Simulation summary

Y$_4$SnS$_2$ [Cmcm, #63]
functional: r2SCAN+rVV10
C$_{abs}$/V of a small sphere in water (400–700 nm): 19 μm²/μm³
C$_{abs}$/V of a small sphere in water (700–1350 nm): 9.4 μm²/μm³

La$_3$Co$_2$B$_2$N$_3$ [I4/mmm, #139]
functional: r²SCAN
C$_{abs}$/V of a small sphere in water (400–700 nm): 17 μm²/μm³
C$_{abs}$/V of a small sphere in water (700–1350 nm): 5.1 μm²/μm³

ErCdGa [P-62m]
functional: r²SCAN
C$_{abs}$/V of a small sphere in water (400–700 nm): 11 μm²/μm³
C$_{abs}$/V of a small sphere in water (700–1350 nm): 3.7 μm²/μm³

Zr$_2$Ru$_5$AlSi$_2$ [P4/mbm, #127]
functional: r²SCAN
C$_{abs}$/V of a small sphere in water (400–700 nm): 9.1 μm²/μm³
C$_{abs}$/V of a small sphere in water (700–1350 nm): 2.9 μm²/μm³

YPt4Ga2 [P42/mnm]
functional: r²SCAN
C$_{abs}$/V of a small sphere in water (400–700 nm): 15 μm²/μm³
C$_{abs}$/V of a small sphere in water (700–1350 nm): 4.8 μm²/μm³

Sr2PdAg3In4 [P-4m2]
functional: r²SCAN
C$_{abs}$/V of a small sphere in water (400–700 nm): 34 μm²/μm³
C$_{abs}$/V of a small sphere in water (700–1350 nm): 3.6 μm²/μm³

YHf$_3$Ru$_4$ [R$\bar{3}$m, #166]
functional: r²SCAN
C$_{abs}$/V of a small sphere in water (400–700 nm): 12 μm²/μm³
C$_{abs}$/V of a small sphere in water (700–1350 nm): 4.8 μm²/μm³

SrOs$_2$P$_2$ [I4/mmm, #139]
functional: r²SCAN
C$_{abs}$/V of a small sphere in water (400–700 nm): 16 μm²/μm³
C$_{abs}$/V of a small sphere in water (700–1350 nm): 6.7 μm²/μm³